Simulation summary

| formula | space group | system | theory | remark | result |
|---|---|---|---|---|---|
| Mo diffusion along the coincidence interface of Ru(0001) with O-terminated α-quartz SiO2(0001) | - | 13:4 supercell match, relative rotation 13.9°, with the strain (-0.9% and -0.9%) applied to SiO$_2$ | DFT (PBEsol) | the same calculation in r2SCAN missed its lab check; an idealized interface; metastable, as the host can rebuild around the defect | segregation energy from its most stable site in bulk Ru (negative if bound) -1.15 eV |
| a-InGaO (In:Ga = 2:1) | - | O atom (of a hydroxyl; neighbours In at 2.17 Å (which has 6 O), In at 2.20 Å (6 O), In at 2.44 Å (6 O); H at 1.020 Å; 1.02 Å from the defect) at interstitial H (charge +1; as a hydroxyl; nearest metals In at 2.5 Å, In at 2.6 Å, In at 2.8 Å, Ga at 2.8 Å and In at 3.1 Å) | r2SCAN meta-GGA | such values missed their lab check; a learned potential made the glass | quadrupole coupling C_Q of ¹⁷O -3.18 MHz; field-gradient asymmetry η 0.41 |
| interstitial H atom in amorphous InGaSnZnO of composition In:Ga:Sn:Zn = 2:1:1:2 | - | averaged over 3 sites with In1Zn1 surroundings | HSE06 hybrid DFT | a learned potential made the glass; probably too shallow; leaves out levels buried in the valence band | filled Kohn-Sham level of H relative to the conduction band minimum (charge -1) -1.94 eV |
| a bilayer of GaSe-type GaInS2 (S-Ga-In-S from the bottom) on ZrS2 in AbC BaaB stacking | - | sites lettered from the bottom, anions in capitals, strained to a common lattice | HSE06 on r²SCAN+rVV10 geometries | not checked against measurements | valence band maximum relative to the vacuum above (at 0.21 of the way from Γ to K) -7.092 eV; share of the valence band maximum on layer 1 from the bottom 11 %; share of the valence band maximum on layer 2 from the bottom 89 %; conduction band minimum relative to the vacuum above (at M) -5.546 eV; share of the conduction band minimum on layer 1 from the bottom 99 %; share of the conduction band minimum on layer 2 from the bottom 1 % |
| ZrSSe(Se-Zr-S)/HfSe$_2$ in AbC BcA stacking, ZrSSe on top and its atoms listed from the bottom | - | stacking written from the bottom layer up, anion sites capitalized, lattice mismatch fully accommodated by strain | DFT-LDA | not checked against measurements; rough, as the gap is nearly or fully closed | energy relative to AbC AbC stacking 49.89 meV per unit cell; interlayer spacing between the facing atomic planes 3.061 Å; electrostatic potential step (vacuum above minus below) 31.3 mV; interlayer shear mode of rigid layers 8.2 cm-1; interlayer breathing mode of rigid layers 31.6 cm-1 |
| Rh(CH$_2$CHCH$_2$)(CO)$_2$(ads) → Rh(CH$_2$CCH$_2$)(CO)$_2$(ads) + H(ads) on Si-terminated RhSi(011), MnP structure with axes b < a < c, at an I precoverage of 7.6 nm⁻² | - | supercell area of 1.58 nm² | harmonic transition-state theory on optB88-vdW//rev-vdW-DF2 | the same calculation in rev-vdW-DF2 missed its lab check on clean surfaces' barriers; an adsorbed state may be short-lived; may be too fast, as any rise to the separated fragments isn't counted | log10 of the forward rate constant in s⁻¹ (200 °C) -17.9; log10 of the forward rate constant in s⁻¹ (300 °C) -12.5; log10 of the forward rate constant in s⁻¹ (400 °C) -8.7 |
| wurtzite zinc oxide | P6$_3$mc, hexagonal | complex of a substitutional S impurity at the O site and a Zn monovacancy, charge +1, spin 1/2, about C1 symmetry, nucleus: O with 3 Zn at 1.94 to 1.96 Å, 2.44 Å from the atom with the most spin | DD-PBE0 on HSE06 geometries | - | isotropic ¹⁷O hyperfine coupling a -104 MHz; axial ¹⁷O hyperfine coupling b (A∥ = a + 2b) -45.1 MHz; quadrupole coupling eQVzz/h of ¹⁷O -3.02 MHz; net spin on the atom (in its Voronoi cell) 0.280 electrons |
| zinc-blende indium phosphide | - | substitutional Ga impurity at the P site, ground-state configuration in each charge state | HSE06 hybrid DFT | the spin is unsure | relaxation volume (charge 0) 10.7 Å³; slope of the formation energy with tensile biaxial strain in the (001) plane (charge 0, minimum over orientations) -68 meV/%; slope of the formation energy with tensile biaxial strain in the (001) plane (charge 0, maximum over orientations) -31 meV/%; slope of the formation energy with tensile strain under uniaxial stress along [110] (charge 0, minimum over orientations) -61 meV/%; slope of the formation energy with tensile strain under uniaxial stress along [110] (charge 0, maximum over orientations) -6 meV/% |
| (101) face of α-cristobalite (SiO$_2$) bearing 4.9 single silanols (≡Si–OH) per square nanometre | - | reaction O-H* + Al(OMe)3 → O-Al(OMe)2* + MeOH (first ligand exchange), cell area 1.63 nm² | r²SCAN+rVV10 | charges from the smooth valence density | Bader charge of the reacting Al atom at the transition state 2.48 e |
| an N vacancy with added 2 H near the interface of Si3N4 on the polar faces of Al0.25Ga0.75N | - | 1.4 Å into the Al0.25Ga0.75N from interface 1, the metal face, (0001), of Al0.25Ga0.75N against Si3N4 | HSE06 hybrid DFT | one site in one model; the passivant doesn't stay bonded at the defect; its depth differs with its charge | net spin moment (charge state +3) 0.00 μB |
| elementary step H$_2$* → 2 H* on the Al/Co-terminated (110) surface of CoAl bearing 7.7 preadsorbed CH$_3$ per nm² | - | supercell area of 0.91 nm² | harmonic transition-state theory on rev-vdW-DF2 | this method missed its lab check on clean surfaces' barriers | log10 of the backward rate constant in s⁻¹ (300 °C, per site at unit coverages) -3.9; log10 of the reaction probability per collision from the gas (300 °C, if the layer doesn't block it) -11.7 |
| monoclinic AlAu | P2$_1$/m, monoclinic | complex of an O interstitial defect and an Al monovacancy, vacancy at the Al 2e site (NN Au at 2.59 Å), cell angle β = 92° | r²SCAN + defect scattering theory | not checked against measurements; only metastable, as the same atoms are lower as a pair | residual resistivity in the dilute limit (averaged over directions) 29.3 μΩ cm per at.%; residual resistivity in the dilute limit (along a) 43.5 μΩ cm per at.%; residual resistivity in the dilute limit (along b) 28.3 μΩ cm per at.%; residual resistivity in the dilute limit (along c) 15.9 μΩ cm per at.% |